First-principles data

[r2SCAN] CuSn5Sb4 (I4/mmm, tetragonal): enthalpy of formation = 0.1 eV per atom
[r2SCAN] Pt7Ge3Si (P-6m2, hexagonal): enthalpy of formation = -0.3 eV per atom
[PET-OMAD-S (machine-learned potential)] Si2Te (Cmcm, orthorhombic) (remark: doubtful: it includes the strain energy of another functional's geometry): enthalpy of formation = 0.0 eV per atom
[r2SCAN+D3(BJ)] MgSc2Te4 (R-3m, rhombohedral): enthalpy of formation = -1.3 eV per atom
[LDA] Pb2SeS (P-4m2): enthalpy of formation = -0.3 eV per atom
[PBEsol] HfAuF6 (R-3) (remark: doubtful: it relaxed to a cell whose proportions differ from the given one's by over 8%): enthalpy of formation = -2.5 eV per atom
[OFR2] In2Al3As3P2 (Imm2, orthorhombic) (remark: doubtful: it includes the strain energy of another functional's geometry): enthalpy of formation = -0.5 eV per atom
[r2SCAN] Zr2C (Pnma, orthorhombic): enthalpy of formation = -0.7 eV per atom